{"compound": "Y₈InS₄", "space_group": "I4/m, #87", "method": "DFT-r2SCAN", "E_form [eV atom⁻¹]": -1.46}
{"compound": "La₅As₄S", "space_group": "I4/m, #87", "method": "DFT-r2SCAN", "cell volume per atom [Å³/atom]": 28.9}
{"compound": "phosphorus oxynitride", "space_group": "I2₁2₁2₁, #24", "method": "DFT-HSE06", "calculated minimum direct energy gap [eV]": 7.27}
{"compound": "Sc₃Al₅O₁₂", "space_group": "Ia3̄d, #230", "system": "gap: G0W0, wavelength: 193, thickness: 500", "method": "DFT-r2SCAN", "calculated Kane energy parameter of the lowest vertical band-to-band transition [eV]": 0.00}
{"compound": "YCu₂Ge₂", "space_group": "I4/mmm, #139", "method": "r2SCAN, from the optical spectrum", "free-carrier plasma frequency ωp [eV]": 4.78}
{"compound": "triclinic La₂W₂O₉ (001) surface", "method": "DFT-r2SCAN", "surface energy γ [J/m^2]": 0.62}
{"compound": "Th₃OsSe₂", "space_group": "C2/m, #12", "method": "DFT-r2SCAN", "E_form [eV atom⁻¹]": -1.39}
{"compound": "Zr₂Pd₃Cd (112) surface", "space_group": "P4mm, #99", "method": "DFT-r2SCAN", "surface energy γ [J/m^2]": 1.67}
{"compound": "Cd₃BeTe₄ (210) surface", "space_group": "P4̄3m, #215", "method": "r2SCAN+rVV10", "surface energy γ [J/m^2]": 0.47}
{"compound": "HgTl2O", "space_group": "R3m", "method": "Boltzmann equation in the hybrid HSE06+D3", "remark": "relaxed again to a volume 8% smaller than its try's", "average frequency-normalised phonon broadening at 300 K at the HSE06 level [%]": 22.5}
{"compound": "TiV₆Mo₃", "space_group": "P2₁/m, #11", "method": "Meep, on r2SCAN", "image contrast of the mask's dense lines [%]": 91.6, "mask ΔBF between two pitches [nm]": 15.7}
{"compound": "Hf₄GaSi", "space_group": "P4/mcc, #124", "method": "anisotropic Eliashberg theory in PBEsol", "anisotropic Eliashberg Tc [K]": 0.1}